Calculated properties

- In2Al2N3P in Pmm2, No. 25, aluminum-site zinc (next to 2 N), on 1 of 8 sublattice sites: r²SCAN density of states within about 0.4 eV of the Fermi energy 0.083 states/eV per atom
- ordered Mg0.5Hg0.5Te0.25Se0.75 in R3m, No. 160, selenium-site iodine (site 2 of 3), on 1 of 12 sublattice sites: r²SCAN (remark: doubtful: it includes the strain energy of another functional's geometry) energy of substitution 0.44 eV
- ScGa2Al3N6 in C2/m, No. 12: GGA-PBE static dielectric constant 37.4
- CdI2-type VTe2: LDA magnetic moment 0.00 Bohr magnetons per atom
- Ti4ZnSnN2 in P-6m2, No. 187, neutral titanium interstitial, 32-atom supercell: LDA maximum host-atom displacement 1.025 angstrom
- PdNiSi2 in Pmn2_1, No. 31, (100) surface, film 8.5 angstroms in thickness: LDA vacuum work function 4.83 eV
- CoNiSi in Pnma, No. 62, (001) surface, film 10.5 angstroms in thickness: LDA (remark: doubtful: it includes the strain energy of another functional's geometry) γ_surf 2.72 J/m2
- B1 YN: GGA-PBEsol arithmetic mean of the Voigt and Reuss shear moduli 129.5 GPa, Young's modulus (Voigt–Reuss–Hill average) 310.0 GPa, second-order elastic constant C11 350.7 GPa, second-order elastic constant C12 80.23 GPa, second-order elastic constant C44 125.9 GPa, Poisson's ratio (Hill) 0.197